According to MEAM (force field), the (11-20) surface plane of Mn₃Fe₂Co₂ [R3m, rhombohedral] (3.6 Å thick film) has a surface energy of 1.92 J m⁻². At the r2SCAN level, the (111) surface plane of VW [Fd-3m, cubic] (14.1 Å thick film) shows a surface energy of 3.31 J m⁻². At the LDA level, the (100) surface plane of BaPt₄Si₄ [I4/m, tetragonal] (16.9 Å thick film) (remark: doubtful: it includes the strain energy of another functional's geometry) shows a surface energy of 1.43 J m⁻². According to SevenNet-0 (machine-learned potential), the (11-20) surface plane of iridium monoboride [P-6m2, hexagonal] (10.6 Å thick film) has a surface energy of 1.44 J m⁻². At the HSE06 level, the (110) surface plane of Mg₂PdAu₈ [C2/m, monoclinic] (7.8 Å thick film) (remark: doubtful: it includes the strain energy of another functional's geometry) shows a surface energy of 1.18 J m⁻². At the PET-MAD-S 1.6 (machine-learned potential) level, the (11-20) surface plane of MgAgCl₃ [R-3, rhombohedral] (6.5 Å thick film) shows a surface energy of 0.24 J m⁻². According to SevenNet-l3i5 (machine-learned potential), the (100) surface plane of ThOsSi₃ [I4mm, tetragonal] (10.5 Å thick film) has a surface energy of 1.24 J m⁻². At the SCAN+rVV10 level, the (001) surface plane of TiTaB₃ [Cmcm, orthorhombic] (10.7 Å thick film) (remark: doubtful: it includes the strain energy of another functional's geometry) shows a surface energy of 4.08 J m⁻². At the r2SCAN level, the (010) surface plane of Pb₃Sn₂S₂Te₃ [Cm, monoclinic] (6.5 Å thick film) (remark: doubtful: it includes the strain energy of another functional's geometry) shows a surface energy of 0.39 J m⁻². According to PBEsol, the (100) surface of ZrCuSi2 [P4/nmm] (7.4 Å film) has a surface energy of 2.13 J m⁻². According to OFR2, the (001) surface plane of Mg₅Pt₆Al [Immm, orthorhombic] (18.7 Å thick film) (remark: doubtful: it includes the strain energy of another functional's geometry) has a surface energy of 1.57 J m⁻². According to PBEsol, the (100) surface plane of Ti₂RhSi₂ [P4/mbm, tetragonal] (6.1 Å thick film) has a surface energy of 2.50 J m⁻². At the r2SCAN level, the (0001) surface plane of Co₂Sn₃ [P6₃/mmc, hexagonal] (18.9 Å thick film) shows a surface energy of 0.81 J m⁻². According to HISS, the (010) surface plane of Ba₃LaO₄ [C2/m, monoclinic] (9.4 Å thick film) (remark: doubtful: it includes the strain energy of another functional's geometry) has a surface energy of 0.80 J m⁻². At the PBEsol level, the (110) surface of Hf2ZnSi [P21/m] (8.9 Å film) shows a surface energy of 2.56 J m⁻². According to HSE03, the (11-20) surface plane of Sc₄Pd₂NiZn [R-3m, rhombohedral] (11.5 Å thick film) (remark: doubtful: it includes the strain energy of another functional's geometry) has a surface energy of 1.25 J m⁻².